DFT results

Within HSE06 hybrid DFT, Zr on Hf's site next to a vacancy of O in HfO2 in Pca21 (charge -1, spin 1/2, on the O site with 4 Hf at a mean 2.18 Å, about C1 symmetry, nucleus: O with 2 Hf at 2.01 to 2.08 Å and 1 Zr at 2.21 Å, 2.21 Å from the atom with the most spin) (remark: the electron may be partly the host's own) is found to have an oxygen-17 hyperfine interaction tensor eigenvalue closest to zero of -4.50 MHz, an intermediate-magnitude principal value of the ¹⁷O hyperfine tensor of -4.73 MHz, a ¹⁷O A-tensor eigenvalue of largest magnitude of -16.2 MHz and a core contribution to the ¹⁷O Fermi contact term of 2.55 MHz.